1. methyl-terminated amorphous SiO2 with residual OH (2.8 Si-CH3 and 1.4 OH per nm²), a model of SiOCH, reaction C2H3O2* + H2O → AcOH + OH* at a full inhibitor layer of acetic acid (bound by AcOH + OH* → C2H3O2* + H2O; 0.7 per nm²), in-plane cell area 1.45 nm², pressure of the gas 10 Pa: transition-state theory on r2SCAN+rVV10 (remark: this method missed its lab check on layers' densities and losses; one patch of a glass that a learned potential made; the slab may have a lower form) log10 of the net rate per site in s⁻¹, ignoring competing reactions (150 °C) -0.1, log10 of the net rate per site in s⁻¹, ignoring competing reactions (250 °C) -0.2, log10 of the net rate per site in s⁻¹, ignoring competing reactions (350 °C) -0.2, log10 of the net rate per site in s⁻¹, ignoring competing reactions (450 °C) -0.2
2. non-crystalline Si3N4 with 4.3 surface NH2 and 4.3 surface NH per square nanometer, reaction [CH3O3S]* + Ru(EtCp)2 → EtCp* + [CH3O3S]Ru(EtCp) (Ru(EtCp)2 = bis(ethylcyclopentadienyl)ruthenium) at a full inhibitor layer of methanesulfonic acid (bound by MeSO3H + NH2* → CH3SO3* + NH3; 3.4 per nm²), less one molecule per cell,, in-plane cell area 1.16 nm², pressure of the gas 10 Pa: transition-state theory on HSE06-D3(BJ)//r2SCAN+rVV10 (remark: not checked against measurements; from a constrained structure, not a true saddle; its edge-sharing tetrahedra may be unusually reactive; one patch of a glass that a learned potential made; the final products' energy is unknown; the slab has a lower form; with estimated vibrations) log10 of the net rate per site in s⁻¹, ignoring competing reactions (150 °C) -56.4, log10 of the net rate per site in s⁻¹, ignoring competing reactions (250 °C) -45.9, log10 of the net rate per site in s⁻¹, ignoring competing reactions (350 °C) -38.7